DFT results

| compound | space group | functional | remark | result |
|---|---|---|---|---|
| R-3c GaF3 (01-12)/I-42d CuBS2 (101) interface | - | r2SCAN+rVV10 | - | work of separation 0.647 J/m²; shortest distance across 1.96 Å; interface dipole 2.04 eV |
| Cmcm TiSi2 (010)/Fm-3m Cu (100) interface | - | r2SCAN+rVV10 | - | work of separation 4.10 J/m²; shortest distance across 2.39 Å; contact potential -0.379 eV |
| a-Al0.9Y0.1O1.5/4H-SiC insulator-semiconductor interface | - | r2SCAN with hybrid band edges | a learned potential made the glass | hole barrier 2.98 eV |
| In0.875Ga0.125As/Al0.6875Ga0.3125As0.625Sb0.375 on In0.375Al0.625As(001) | - | HSE06 + SOC | - | electron barrier from the first layer into the second 1.12 eV; hole barrier from the first layer into the second 0.0794 eV; calculated first layer's gap 0.376 eV; calculated second layer's gap 1.58 eV |
| P4/mmm FePt (001)/Pm-3m SrTiO3 (100) interface | - | r2SCAN+rVV10 | this method failed a lab check: work of separation | work of separation 3.17 J/m² |
| Fm-3m VN (100)/Pm-3m BaZrO3 (100) interface | - | r2SCAN+rVV10 | this method failed a lab check: work of separation | work of separation 2.54 J/m² |
| Fm-3m TiN (100)/P6_3mc AlN (10-10) Schottky contact | - | r2SCAN+rVV10 with HSE06 band edges | this method failed a lab check: a barrier's change between two metals on one substrate | electron barrier 2.54 eV; hole barrier 3.10 eV |
| Pnma NiSi(111) on P42/mnm GeO2(100) | - | r2SCAN+rVV10 | this method failed a lab check: work of separation | work of separation 1.42 J/m² |
| P4/nmm BiOCl (001)/P4/nmm NdSF (001) interface | - | r2SCAN+rVV10 | - | work of separation 0.798 J/m²; shortest distance across 2.95 Å; interface dipole -0.342 eV |
| Cr (110) in contact with TiAl-terminated antiperovskite-structured Ti3AlC (001) | - | r2SCAN+rVV10 | - | work of separation 3.33 J/m²; work of adhesion (at most twice the metal's surface energy) 3.33 J/m²; contact angle 86.5 degrees; spacing 2.26 Å |
| I4_1/amd TiO2 (112)/Pm-3m TlBr (110) heterointerface, lattice match 3 | - | r2SCAN+rVV10 with HSE06 band edges | - | valence offset (film less substrate) -2.27 eV; conduction offset (film less substrate) -0.529 eV |
| Ti4Be2O | Fd-3m | r²SCAN | - | shear modulus 84 GPa; Young's modulus 213 GPa |